DFT results

* Mg2Cd (space group I41/amd): r2SCAN, for the best-conducting or the mean polarisation lowest plasmon energy for the most conductive or the average polarisation 10.08 eV